Relaxed structures from a DFT study of interstitial O near the interface of amorphous Hf0.5Zr0.5O2 on amorphous SiO2

They can include metastable forms and reference structures, such as a clean host or a free molecule. Learned potentials proposed many of the starting structures, and made any amorphous part.

A periodic cell (Hf20O151Si35Zr20, charge -2), relaxed in r2SCAN:
226
Lattice="11 0 0 0 11 0 0 0 24.4819" pbc="T T T"
O 7.039 3.694 0.106
Si 7.98 2.352 0.226
Hf 8.069 7.358 0.177
Zr 3.311 10.782 0.217
O 1.261 3.265 0.526
O 0.749 8.742 0.503
O 6.985 1.238 0.915
Hf 4.327 7.633 0.932
O 9.316 2.77 1.073
O 1.603 0.285 1.239
Zr 10.636 4.617 1.182
O 8.732 5.745 1.338
O 6.266 7.968 1.254
Hf 10.798 10.361 1.362
O 9.047 8.711 1.453
Zr 7.285 10.088 1.526
O 3.966 0.891 1.85
O 3.429 9.279 1.894
O 9.04 0.178 2.015
Zr 2.22 2.136 2.099
O 0.582 5.944 2.328
O 4.145 3.339 2.464
O 3.379 6.729 2.46
Hf 5.646 1.942 2.682
O 7.386 2.946 2.914
O 5.836 10.833 2.922
O 0.205 1.517 2.951
Hf 7.835 4.931 3.024
O 0.241 9.148 3.011
Hf 9.274 1.917 3.175
O 9.783 4.144 3.203
Hf 1.634 7.635 3.321
O 1.565 3.577 3.395
O 5.906 5.468 3.385
O 7.591 9.244 3.37
Zr 3.697 10.47 3.536
Zr 3.934 5.046 3.629
Zr 9.374 8.324 3.57
O 2.555 1.064 3.939
O 8.262 6.641 4.055
Zr 0.286 5.05 4.421
O 8.269 0.645 4.462
O 2.727 8.807 4.528
O 5.425 1.73 4.638
O 2.184 6.008 4.628
O 10.945 7.149 4.56
Zr 6.682 10.239 4.907
Hf 1.118 2.066 5.005
O 9.982 2.461 5.215
O 7.548 4.42 5.246
O 4.68 10.249 5.233
O 3.844 3.888 5.286
O 6.149 8.274 5.35
Zr 6.608 6.329 5.446
O 4.566 6.28 5.548
O 9.259 9.028 5.469
O 0.253 0.255 5.561
O 1.246 3.933 5.848
O 10.046 5.322 6.078
Hf 4.204 8.393 6.193
Zr 9.22 0.365 6.26
Hf 4.521 2.275 6.357
O 2.45 1.683 6.585
Zr 8.846 3.662 6.567
Hf 2.777 5.199 6.601
Zr 9.902 7.329 6.61
O 7.317 10.707 6.77
O 7.862 6.775 6.995
Zr 1.062 10.117 6.974
O 0.74 8.119 7.154
O 2.995 9.833 7.171
O 8.504 1.829 7.443
O 3.183 7.042 7.436
O 6.038 3.023 7.539
O 4.931 0.697 7.553
O 10.053 10.167 7.722
O 3.488 3.72 7.933
O 5.157 8.734 7.908
O 1.266 5.482 7.966
O 10.977 2.993 8.088
O 8.766 4.452 8.391
Zr 6.773 1.03 8.46
Zr 1.81 2.276 8.508
O 5.7 5.877 8.488
O 1.156 0.285 8.609
O 9.862 6.859 8.634
Hf 1.755 7.331 8.899
Hf 3.905 10.51 8.93
Hf 7.797 6.195 9.01
Hf 5.194 3.979 9.234
Zr 10.7 4.664 9.187
Hf 4.919 7.568 9.494
O 8.275 0.045 9.619
O 3.288 1.385 9.585
O 3.165 8.73 9.593
O 5.818 10.518 9.635
Zr 10.293 10.467 9.743
O 6.997 7.821 9.859
O 0.494 8.72 9.859
O 5.823 2.179 10.033
O 3.368 6.257 10.082
O 1.397 3.55 10.31
O 6.865 4.645 10.258
O 0.833 6.059 10.335
O 9.082 5.953 10.749
Zr 7.256 9.694 10.85
O 9.846 3.573 10.925
O 10.939 0.855 10.952
O 3.975 3.855 10.973
Zr 10.405 7.445 11.046
O 9.253 9.126 11.02
Hf 4.217 1.827 11.417
O 5.165 8.503 11.417
O 3.868 10.776 11.445
Hf 2.455 5.198 11.488
Hf 8.114 4.261 11.693
Hf 0.303 2.539 11.807
O 7.25 0.012 12.316
Si 4.235 9.479 12.309
O 2.371 1.993 12.412
O 0.936 7.123 12.449
O 7.811 2.594 12.686
O 7.511 5.718 12.872
O 5.375 1.754 13.006
O 2.939 8.811 13.043
O 0.816 4.334 13.064
O 3.44 5.912 13.101
Si 6.927 1.338 13.172
O 9.68 7.367 13.304
O 7.353 8.333 13.282
Si 8.12 6.952 13.65
O 5.16 9.866 13.627
O 0.248 1.884 13.744
Si 1.802 1.504 13.874
Si 0.253 7.292 13.878
O 1.939 10.94 14.125
Si 6.136 8.783 14.29
O 9.453 4.331 14.419
Si 4.289 6.122 14.431
Si 2.191 9.392 14.35
Si 0.114 4.504 14.53
O 5.334 7.387 14.495
O 0.769 8.643 14.585
O 7.286 1.023 14.741
O 5.072 4.719 14.714
O 0.352 6.081 14.913
O 2.702 2.268 14.966
O 8.057 6.477 15.203
O 6.944 9.487 15.521
Si 8.433 4.923 15.569
O 3.087 9.239 15.691
O 3.423 6.365 15.813
O 0.545 3.747 15.891
Si 7.548 10.968 15.902
O 7.155 4.001 15.976
Si 5.529 4.008 16.09
O 4.888 2.531 16.333
O 9.114 0.003 16.371
Si 3.337 2.075 16.429
O 3.093 0.569 16.93
O 9.341 5.048 16.884
O 0.26 1.396 17.059
Si 3.276 9.992 17.099
Si 0.815 2.928 17.25
O 6.794 0.378 17.277
Si 4.122 6.276 17.273
O 4.905 4.848 17.35
O 2.427 2.954 17.455
O 5.315 7.34 17.523
Si 9.901 0.694 17.61
O 4.747 9.829 17.67
O 2.326 9.256 18.186
Si 8.982 5.679 18.31
O 7.636 6.52 18.264
Si 6.096 10.363 18.301
O 9.081 1.89 18.382
O 3.015 6.628 18.404
O 0.129 3.467 18.636
O 6.973 9.032 18.628
O 10.2 6.634 18.721
Si 6.449 7.498 18.659
O 10.213 10.583 18.751
Si 2.582 7.999 19.184
Si 9.681 3.099 19.297
O 8.748 4.413 19.277
O 5.844 0.168 19.669
O 1.217 7.723 19.943
O 5.917 7.09 20.14
Si 10.691 7.292 20.099
O 3.695 8.411 20.299
Si 9.797 10.222 20.279
O 9.834 8.62 20.453
O 8.301 10.723 20.603
Si 6.9 0.482 20.841
O 7.14 2.068 20.922
O 9.67 2.706 20.88
Si 4.754 7.544 21.182
O 10.509 6.17 21.251
O 10.828 10.949 21.292
Si 8.316 2.779 21.786
O 3.954 6.27 21.774
O 7.826 4.271 22.145
O 6.231 10.979 22.211
O 5.442 8.467 22.335
Si 0.399 0.35 22.748
O 0.986 1.88 22.692
O 1.077 7.486 22.73
O 5.224 4.239 22.792
Si 10.709 6.562 22.818
O 2.621 4.12 22.857
Si 3.896 5.159 22.978
O 1.689 10.278 23.008
O 8.466 1.974 23.189
Si 6.134 9.69 23.158
Si 6.715 4.632 23.285
O 9.475 7.44 23.306
Si 2.004 2.799 23.589
O 6.816 6.174 23.642
Si 1.586 8.694 23.639
O 10.856 5.302 23.812
O 7.528 9.321 23.882
O 10.422 0.055 23.967
O 3.176 8.63 23.958
O 3.152 1.77 24.091
O 3.94 5.959 24.371
O 5.264 10.149 24.459

A periodic cell (Hf20O151Si35Zr20), relaxed in HSE06:
226
Lattice="11 0 0 0 11 0 0 0 24.4819" pbc="T T T"
O 7.056 3.688 0.094
Hf 8.056 7.351 0.149
Si 8.02 2.378 0.204
Zr 3.314 10.759 0.236
O 0.764 8.698 0.437
O 1.23 3.268 0.553
O 7.06 1.253 0.937
Hf 4.352 7.595 0.913
O 9.338 2.8 1.083
Zr 10.646 4.663 1.15
O 6.27 8.004 1.236
O 1.62 0.249 1.292
Hf 10.826 10.301 1.265
O 8.753 5.818 1.441
O 9.061 8.727 1.401
Zr 7.311 10.096 1.49
O 3.995 0.882 1.878
O 3.431 9.25 1.898
O 9.109 0.155 1.986
Zr 2.252 2.118 2.087
O 0.681 5.899 2.306
O 4.241 3.358 2.54
O 3.482 6.693 2.492
Hf 5.701 1.942 2.705
O 0.279 9.095 2.93
O 5.87 10.803 2.913
O 0.269 1.568 2.991
O 7.425 2.992 2.966
Hf 9.321 1.913 3.1
O 9.866 4.144 3.215
Hf 7.931 4.959 3.163
Hf 1.718 7.631 3.271
O 7.607 9.186 3.329
O 1.692 3.552 3.444
Zr 9.41 8.314 3.444
Zr 3.727 10.457 3.517
O 6 5.503 3.592
Zr 4.012 5.046 3.71
O 2.614 1.051 3.962
O 8.394 6.677 4.224
O 8.262 0.623 4.378
Zr 0.433 5.016 4.367
O 0.01 7.137 4.466
O 2.759 8.789 4.523
O 2.253 5.991 4.636
O 5.429 1.669 4.656
Zr 6.714 10.17 4.848
Hf 1.175 2.035 5.009
O 10.054 2.377 5.199
O 4.718 10.18 5.203
O 7.712 4.45 5.335
O 9.396 9.099 5.346
O 3.974 3.91 5.42
O 6.216 8.254 5.484
O 0.346 0.205 5.644
O 4.536 6.349 5.603
Zr 6.615 6.317 5.57
O 1.341 3.91 5.871
Zr 9.292 0.392 6.095
O 10.234 5.316 6.053
Hf 4.168 8.391 6.2
Hf 4.462 2.146 6.339
Zr 9.958 7.342 6.303
Zr 9.055 3.667 6.544
O 2.451 1.605 6.644
Hf 2.825 5.192 6.684
O 7.404 10.624 6.72
O 8.179 6.83 7.056
O 8.402 1.856 7.159
Zr 1.003 10.124 7.158
O 0.509 8.121 7.301
O 2.933 9.81 7.263
O 2.98 7.123 7.406
O 4.952 0.505 7.525
O 6.226 5.701 7.606
O 5.919 2.768 7.655
O 9.98 10.435 7.803
O 3.38 3.615 8
O 5.071 8.646 7.998
O 0.058 2.966 8.115
O 1.269 5.48 8.129
Zr 6.849 0.887 8.233
O 5.011 5.619 8.323
O 8.854 4.276 8.466
Zr 1.847 2.23 8.573
O 1.187 0.3 8.782
Hf 7.828 6.052 8.947
Hf 1.679 7.345 8.991
Hf 4.018 10.422 8.966
Hf 5.056 3.679 9.311
Zr 10.813 4.61 9.295
O 9.754 6.506 9.315
Hf 4.759 7.44 9.546
O 3.516 1.428 9.588
O 6.061 10.388 9.623
O 8.438 1.082 9.68
O 3.118 8.68 9.668
O 0.402 8.848 9.827
Zr 10.227 10.679 9.789
O 6.81 7.486 9.901
O 6.826 4.53 10.02
O 3.299 6.144 10.095
O 5.989 2.103 10.236
O 1.369 3.514 10.404
Hf 7.958 2.838 10.601
O 0.848 6.149 10.643
O 9.01 9.248 10.699
O 9.791 3.684 10.943
Zr 10.329 7.593 11.049
Zr 7.025 9.339 11.046
O 10.886 0.925 11.104
O 3.966 3.732 11.09
O 5.03 8.385 11.432
O 3.862 10.668 11.411
Hf 4.143 1.711 11.578
Hf 2.466 5.082 11.584
Hf 0.206 2.626 11.962
O 8.845 6.615 12.044
O 7.22 10.861 12.229
Si 4.123 9.383 12.351
O 2.317 1.914 12.487
O 7.883 2.37 12.48
O 0.311 7.819 12.718
O 5.429 1.633 13.043
Si 6.978 1.183 13.123
O 0.917 4.351 13.085
O 3.38 5.911 13.147
O 7.182 8.219 13.112
O 2.854 8.759 13.13
Si 8.3 7.06 13.471
O 5.138 9.781 13.578
O 0.216 1.916 13.845
Si 1.737 1.436 13.963
O 1.818 10.864 14.123
O 7.62 5.882 14.331
Si 10.989 7.586 14.268
Si 6.089 8.686 14.273
O 9.548 4.167 14.383
O 9.387 7.802 14.423
Si 0.143 4.557 14.54
Si 4.238 6.059 14.494
O 5.269 7.332 14.52
Si 2.212 9.373 14.499
O 7.442 0.881 14.64
O 4.992 4.634 14.72
O 0.34 6.128 14.817
O 2.691 2.138 15.036
O 0.903 8.636 15.071
Si 8.32 4.762 15.276
O 6.99 9.378 15.425
O 3.297 9.363 15.691
Si 7.618 10.847 15.844
O 7.141 3.799 15.856
O 0.618 3.858 15.911
O 3.415 6.309 15.885
Si 5.528 3.919 16.075
O 4.86 2.471 16.375
O 9.157 10.898 16.371
Si 3.317 2.016 16.515
O 9.058 5.43 16.543
O 0.25 1.439 16.965
O 6.772 0.306 17.134
O 3.047 0.546 17.093
Si 0.825 2.956 17.225
Si 3.307 9.972 17.183
O 5.019 4.829 17.334
Si 4.174 6.222 17.32
O 2.424 2.958 17.484
O 5.306 7.356 17.537
Si 9.957 0.657 17.566
O 4.734 9.843 17.844
Si 8.89 5.712 18.111
O 2.333 9.108 18.131
Si 6.138 10.4 18.289
O 9.099 1.805 18.354
O 7.598 6.575 18.361
O 3.095 6.516 18.485
O 0.095 3.48 18.575
O 10.166 6.534 18.631
O 6.997 9.069 18.629
Si 6.418 7.558 18.692
O 10.341 10.576 18.707
O 8.656 4.334 18.91
Si 9.636 3.098 19.183
Si 2.573 7.896 19.186
O 5.972 0.287 19.605
O 1.181 7.585 19.862
Si 10.643 7.221 20.001
O 5.87 7.174 20.165
Si 9.878 10.201 20.215
O 9.851 8.595 20.342
O 3.596 8.385 20.358
O 8.409 10.767 20.559
Si 7.001 0.504 20.809
O 9.647 2.849 20.794
O 7.18 2.087 20.957
O 10.445 6.163 21.214
Si 4.703 7.559 21.212
O 10.919 10.896 21.248
Si 8.347 2.845 21.766
O 3.954 6.256 21.805
O 7.815 4.319 22.137
O 6.308 10.933 22.138
O 5.398 8.469 22.378
Si 0.458 0.333 22.698
O 1.029 1.867 22.682
O 1.06 7.505 22.657
O 5.217 4.217 22.805
Si 10.685 6.59 22.76
O 2.62 4.102 22.888
Si 3.893 5.137 22.989
O 1.753 10.278 23.012
Si 6.131 9.703 23.133
O 8.552 2.049 23.176
Si 6.702 4.624 23.282
O 9.449 7.45 23.275
Si 1.99 2.797 23.62
Si 1.617 8.674 23.583
O 6.789 6.156 23.688
O 10.838 5.358 23.805
O 10.468 0.038 23.905
O 7.51 9.326 23.895
O 3.19 8.609 23.97
O 3.107 1.786 24.222
O 3.938 5.928 24.388
O 5.265 10.235 24.413

A periodic cell (Hf20O151Si35Zr20), relaxed in HSE06:
226
Lattice="11 0 0 0 11 0 0 0 24.4819" pbc="T T T"
O 7.041 3.679 0.091
Hf 8.026 7.352 0.131
Si 8.008 2.367 0.203
Zr 3.28 10.741 0.276
O 0.752 8.664 0.441
O 1.201 3.272 0.565
O 7.05 1.238 0.934
Hf 4.322 7.583 0.936
O 9.318 2.798 1.093
Zr 10.619 4.662 1.141
O 6.241 7.993 1.248
Hf 10.79 10.259 1.248
O 1.561 0.242 1.307
O 8.713 5.791 1.402
O 9.033 8.712 1.405
Zr 7.293 10.093 1.506
O 3.96 0.853 1.91
O 3.399 9.242 1.929
O 9.104 0.15 1.994
Zr 2.226 2.112 2.103
O 0.616 5.913 2.324
O 4.205 3.324 2.504
O 3.422 6.681 2.498
Hf 5.673 1.924 2.728
O 0.24 9.079 2.943
O 5.85 10.802 2.94
O 0.258 1.621 3.037
O 7.401 2.963 2.976
Hf 9.3 1.906 3.12
Hf 7.875 4.943 3.099
O 9.815 4.148 3.219
Hf 1.692 7.637 3.302
O 7.593 9.198 3.34
O 1.716 3.6 3.436
Zr 9.37 8.291 3.456
O 5.937 5.447 3.552
Zr 3.702 10.452 3.562
Zr 3.925 4.992 3.668
O 2.575 1.039 3.98
O 8.299 6.646 4.154
O 8.259 0.61 4.397
Zr 0.364 5.021 4.362
O 10.95 7.133 4.503
O 2.197 6.001 4.643
O 2.749 8.779 4.557
O 5.398 1.693 4.677
Zr 6.698 10.172 4.88
Hf 1.148 2.036 5.033
O 10.016 2.385 5.22
O 4.7 10.191 5.251
O 3.899 3.903 5.381
O 7.624 4.438 5.375
O 9.337 9.058 5.367
Zr 6.556 6.278 5.511
O 6.184 8.236 5.459
O 4.528 6.321 5.601
O 0.338 0.213 5.704
O 1.267 3.92 5.855
Zr 9.267 0.392 6.133
O 10.161 5.328 6.07
Hf 4.188 8.387 6.241
Zr 9.941 7.351 6.35
Hf 4.485 2.213 6.397
Zr 9.002 3.674 6.569
Hf 2.755 5.191 6.628
O 2.458 1.682 6.673
O 7.358 10.685 6.733
O 8.038 6.815 6.964
O 8.431 1.86 7.221
O 0.559 8.089 7.247
Zr 0.964 10.116 7.228
O 3.077 7.062 7.415
O 2.903 9.776 7.365
O 4.945 0.566 7.567
O 5.952 2.899 7.643
O 9.912 10.344 7.799
O 3.455 3.725 7.999
O 5.122 8.656 8.028
O 0.032 3.03 8.103
O 1.256 5.496 8.085
O 5.789 5.775 8.247
Zr 6.81 1.002 8.264
O 8.754 4.312 8.501
Zr 1.857 2.267 8.587
O 1.016 0.423 8.749
Hf 7.816 6.171 8.844
Hf 1.76 7.355 8.95
Hf 4.092 10.333 9.018
O 9.789 6.585 9.193
Hf 5.08 4.05 9.296
Zr 10.793 4.641 9.268
O 3.411 1.293 9.561
Hf 4.944 7.309 9.552
O 8.444 1.106 9.731
O 3.234 8.543 9.72
O 0.474 8.9 9.729
O 6.113 10.503 9.655
O 7.011 7.681 9.833
Zr 10.205 10.751 9.784
O 3.447 5.964 9.939
O 6.003 2.35 10.166
O 7.088 4.782 10.297
O 1.342 3.542 10.366
O 0.932 6.201 10.582
Hf 7.999 2.822 10.699
O 5.855 5.306 10.822
O 9.097 9.305 10.75
O 9.811 3.698 10.947
O 3.852 3.658 10.997
Zr 10.395 7.651 10.985
Zr 7.094 9.399 11.054
O 10.864 0.935 11.153
O 5.154 8.372 11.403
O 3.928 10.623 11.36
Hf 4.162 1.716 11.467
Hf 2.505 5.08 11.527
Hf 0.249 2.642 11.964
O 8.953 6.648 12.006
Si 4.203 9.35 12.309
O 7.304 10.902 12.27
O 2.353 1.893 12.432
O 7.892 2.394 12.562
O 0.373 7.852 12.662
O 5.425 1.627 12.971
O 0.979 4.354 13.067
O 3.445 5.913 13.072
O 7.266 8.238 13.092
O 2.939 8.731 13.099
Si 6.964 1.193 13.165
Si 8.384 7.074 13.428
O 5.208 9.771 13.538
O 0.286 1.913 13.839
Si 1.808 1.429 13.922
O 1.923 10.859 14.085
Si 0.06 7.602 14.215
Si 6.155 8.677 14.246
O 7.696 5.892 14.279
O 9.61 4.17 14.366
Si 4.295 6.054 14.428
O 9.462 7.814 14.392
Si 0.204 4.568 14.524
O 5.336 7.318 14.474
Si 2.299 9.364 14.463
O 7.365 0.907 14.699
O 5.033 4.624 14.669
O 0.406 6.142 14.768
O 2.749 2.153 14.994
O 0.979 8.641 15.024
Si 8.371 4.774 15.241
O 7.024 9.373 15.422
O 3.373 9.345 15.668
O 7.182 3.819 15.819
O 3.455 6.313 15.81
O 0.666 3.877 15.906
Si 7.622 10.846 15.865
Si 5.566 3.923 16.032
O 4.905 2.472 16.348
O 9.173 10.925 16.351
Si 3.36 2.014 16.478
O 9.093 5.442 16.517
O 3.079 0.537 17.035
O 0.274 1.446 16.953
O 6.804 0.27 17.183
Si 0.862 2.958 17.212
Si 3.335 9.964 17.157
O 5.039 4.838 17.281
Si 4.181 6.222 17.262
O 2.464 2.942 17.46
O 5.297 7.361 17.531
Si 9.977 0.669 17.553
O 4.736 9.844 17.872
Si 8.899 5.717 18.084
O 2.338 9.099 18.086
O 7.582 6.546 18.324
Si 6.146 10.373 18.328
O 9.128 1.816 18.351
O 3.075 6.5 18.41
O 0.134 3.48 18.568
O 10.155 6.561 18.616
Si 6.408 7.524 18.693
O 6.989 9.035 18.674
O 10.346 10.58 18.694
O 8.691 4.34 18.89
Si 2.574 7.878 19.134
Si 9.67 3.108 19.175
O 5.973 0.267 19.638
O 1.191 7.572 19.832
Si 10.649 7.228 19.988
O 5.863 7.113 20.163
Si 9.892 10.21 20.206
O 3.604 8.35 20.308
O 9.872 8.606 20.343
O 8.424 10.771 20.562
Si 7.016 0.505 20.825
O 9.662 2.867 20.791
O 7.198 2.09 20.951
O 10.44 6.167 21.2
Si 4.696 7.542 21.195
O 10.938 10.905 21.235
Si 8.36 2.852 21.762
O 3.937 6.26 21.826
O 7.814 4.32 22.138
O 6.333 10.954 22.167
O 5.383 8.49 22.339
O 1.045 7.503 22.646
Si 0.452 0.321 22.7
O 1.02 1.854 22.704
Si 10.67 6.588 22.749
O 5.207 4.209 22.798
O 2.613 4.091 22.909
Si 3.885 5.13 23
O 1.744 10.265 23.029
Si 6.104 9.709 23.132
O 8.559 2.057 23.176
Si 6.691 4.615 23.277
O 9.431 7.443 23.268
Si 1.974 2.792 23.643
Si 1.607 8.657 23.587
O 6.766 6.151 23.676
O 10.826 5.358 23.798
O 10.443 0.003 23.888
O 7.475 9.316 23.907
O 3.175 8.588 23.989
O 3.078 1.782 24.271
O 3.937 5.911 24.406
O 5.227 10.232 24.406

A periodic cell (Hf20O151Si35Zr20, charge -2), relaxed in HSE06:
226
Lattice="11 0 0 0 11 0 0 0 24.4819" pbc="T T T"
O 7.028 3.68 0.112
Si 7.97 2.342 0.228
Hf 8.066 7.363 0.192
Zr 3.338 10.795 0.208
O 1.268 3.256 0.533
O 0.765 8.792 0.562
O 6.981 1.234 0.923
Hf 4.327 7.636 0.922
O 9.306 2.768 1.069
Zr 10.624 4.604 1.17
O 1.657 0.293 1.251
O 8.742 5.729 1.332
O 6.259 7.992 1.253
Hf 10.828 10.438 1.434
O 9.007 8.691 1.496
Zr 7.282 10.08 1.546
O 3.974 0.915 1.851
O 3.493 9.31 1.866
O 9.01 0.17 2.022
Zr 2.22 2.129 2.104
O 0.587 5.897 2.32
O 3.371 6.733 2.445
O 4.118 3.36 2.496
Hf 5.632 1.951 2.681
O 0.163 1.403 2.9
O 7.377 2.948 2.909
O 5.837 10.845 2.924
Hf 7.84 4.925 3.011
O 0.216 9.147 3.038
Hf 9.255 1.905 3.171
O 9.772 4.128 3.193
Hf 1.604 7.612 3.308
O 1.468 3.498 3.398
O 5.916 5.496 3.363
O 7.592 9.272 3.411
Zr 3.693 10.471 3.513
Zr 3.965 5.087 3.635
Zr 9.365 8.342 3.6
O 2.538 1.057 3.929
O 8.253 6.653 4.029
Zr 0.284 5.022 4.394
O 8.264 0.649 4.476
O 10.935 7.118 4.531
O 2.742 8.789 4.462
O 5.416 1.73 4.636
O 2.179 5.984 4.599
Zr 6.663 10.269 4.914
Hf 1.114 2.052 5.015
O 9.967 2.461 5.212
O 7.525 4.436 5.224
O 4.668 10.237 5.195
O 3.836 3.907 5.276
Zr 6.619 6.368 5.399
O 6.157 8.299 5.372
O 4.578 6.292 5.509
O 9.293 8.98 5.522
O 0.236 0.263 5.582
O 1.233 3.932 5.834
O 10.036 5.3 6.035
Hf 4.19 8.389 6.163
Zr 9.204 0.412 6.278
Hf 4.511 2.297 6.344
Zr 8.815 3.688 6.532
O 2.449 1.705 6.586
Hf 2.75 5.194 6.586
Zr 9.899 7.284 6.608
O 7.328 10.725 6.762
O 7.851 6.723 6.972
Zr 1.036 10.12 6.986
O 2.971 9.826 7.089
O 0.698 8.141 7.162
O 8.464 1.872 7.423
O 3.145 7.041 7.398
O 4.926 0.702 7.518
O 6.011 3.026 7.542
O 10.082 10.305 7.767
O 3.47 3.732 7.929
O 1.231 5.492 7.946
O 5.112 8.747 7.892
O 0.023 2.954 8.133
O 8.803 4.464 8.359
Zr 6.741 1.038 8.459
Zr 1.847 2.265 8.528
O 5.668 5.889 8.531
O 1.319 0.23 8.633
O 9.828 6.886 8.627
Hf 1.736 7.333 8.891
Hf 3.842 10.523 8.854
Hf 7.783 6.19 9.002
Hf 5.186 3.978 9.238
Zr 10.712 4.639 9.179
Hf 4.898 7.596 9.49
O 8.25 0.043 9.601
O 3.346 1.42 9.594
O 3.137 8.752 9.558
O 5.77 10.539 9.615
O 6.979 7.833 9.831
Zr 10.277 10.462 9.776
O 0.468 8.716 9.861
O 5.845 2.188 10.033
O 3.334 6.294 10.087
O 6.889 4.621 10.219
O 1.418 3.56 10.324
O 0.805 6.056 10.316
O 9.059 5.951 10.733
Zr 7.223 9.707 10.797
O 10.945 0.873 10.919
O 9.877 3.59 10.916
O 3.987 3.875 10.979
Zr 10.378 7.436 11.023
O 9.228 9.121 10.993
Hf 4.242 1.83 11.433
O 5.151 8.534 11.403
Hf 2.45 5.214 11.49
O 3.863 10.807 11.513
Hf 8.124 4.233 11.662
Hf 0.321 2.543 11.812
Si 4.238 9.493 12.332
O 7.248 10.977 12.292
O 2.384 2.008 12.428
O 0.919 7.114 12.422
O 7.891 2.544 12.641
O 7.53 5.661 12.875
O 5.442 1.774 12.994
Si 6.981 1.315 13.145
O 0.805 4.33 13.072
O 3.435 5.902 13.12
O 2.947 8.808 13.058
O 9.671 7.342 13.274
O 7.341 8.28 13.265
Si 8.12 6.912 13.636
O 5.174 9.842 13.648
O 0.257 1.883 13.741
Si 1.806 1.501 13.879
Si 0.242 7.283 13.852
O 1.922 10.934 14.106
Si 6.155 8.754 14.29
Si 2.169 9.391 14.345
Si 4.287 6.113 14.448
O 9.458 4.311 14.451
Si 0.112 4.503 14.54
O 5.338 7.37 14.511
O 0.745 8.642 14.549
O 7.356 0.99 14.708
O 5.064 4.709 14.734
O 0.345 6.085 14.897
O 2.704 2.24 14.987
O 8.062 6.46 15.193
O 6.994 9.461 15.497
Si 8.435 4.916 15.584
O 3.031 9.249 15.704
O 3.434 6.362 15.834
O 0.563 3.764 15.903
Si 7.59 10.943 15.88
O 7.153 4.002 15.991
Si 5.528 4.001 16.107
O 4.883 2.528 16.35
O 9.143 10.982 16.39
Si 3.335 2.068 16.451
O 9.339 5.064 16.896
O 3.088 0.57 16.968
O 0.262 1.412 17.055
Si 3.27 9.991 17.106
O 6.81 0.36 17.235
Si 0.819 2.938 17.259
Si 4.129 6.266 17.293
O 4.907 4.839 17.366
O 2.428 2.957 17.468
Si 9.919 0.698 17.619
O 5.321 7.322 17.556
O 4.763 9.823 17.614
O 2.354 9.253 18.214
Si 8.993 5.687 18.327
O 7.656 6.536 18.29
Si 6.101 10.361 18.264
O 9.089 1.891 18.381
O 3.022 6.622 18.42
O 0.13 3.465 18.645
O 6.967 9.035 18.623
O 10.216 6.63 18.745
Si 6.459 7.5 18.678
O 10.261 10.612 18.773
Si 2.6 7.991 19.203
Si 9.68 3.098 19.301
O 8.754 4.414 19.281
O 5.854 0.185 19.621
O 1.237 7.719 19.96
Si 10.709 7.3 20.114
O 5.944 7.103 20.165
O 3.716 8.4 20.313
Si 9.815 10.235 20.288
O 9.86 8.634 20.449
O 8.309 10.727 20.562
Si 6.904 0.472 20.803
O 7.132 2.055 20.922
O 9.654 2.704 20.882
Si 4.769 7.535 21.198
O 10.527 6.191 21.274
O 10.806 10.952 21.341
Si 8.301 2.77 21.787
O 3.967 6.255 21.766
O 7.811 4.259 22.152
O 6.241 10.932 22.156
O 5.444 8.441 22.369
O 0.991 1.888 22.697
Si 0.4 0.364 22.783
O 5.222 4.234 22.803
Si 10.708 6.58 22.841
O 1.058 7.52 22.78
O 2.624 4.12 22.862
Si 3.897 5.155 22.977
O 1.688 10.295 23.037
O 8.451 1.968 23.19
Si 6.147 9.684 23.15
Si 6.71 4.624 23.297
O 9.464 7.441 23.319
Si 2.012 2.798 23.593
O 6.818 6.157 23.673
Si 1.575 8.725 23.685
O 10.858 5.315 23.826
O 7.53 9.324 23.894
O 10.448 0.091 24.023
O 3.169 8.649 23.972
O 3.162 1.771 24.082
O 3.936 5.967 24.359
O 5.273 10.187 24.425
